cubic cobalt aluminide in Pm-3m, Br in an interstitial position (Br_i), P_HBr = P_H2 = 1 bar, solid solution only, compounds not considered by r²SCAN+rVV10 on rescaled r²SCAN geometries (remark: not checked against measurements; run without spin, though r2SCAN would give the crystal moments; the small cell strains the interstitial, raising its energy) → base-10 logarithm of the solid solubility of bromine at 100 °C in atoms per matrix atom -153.1, base-10 logarithm of the solid solubility of bromine at 400 °C in atoms per matrix atom -87.1, base-10 logarithm of the solid solubility of bromine at 800 °C in atoms per matrix atom -56.4
cubic AlIr in Pm-3m, Br in an interstitial position (Br_i), P_HBr = P_H2 = 1 bar, solid solution only, compounds not considered by r²SCAN+rVV10 on rescaled r²SCAN geometries (remark: not checked against measurements; the real crystal is probably full of vacancies, unlike this ideal one; the small cell strains the interstitial, raising its energy) → base-10 logarithm of the solid solubility of bromine at 100 °C in atoms per matrix atom -161.0, base-10 logarithm of the solid solubility of bromine at 400 °C in atoms per matrix atom -91.3, base-10 logarithm of the solid solubility of bromine at 800 °C in atoms per matrix atom -58.9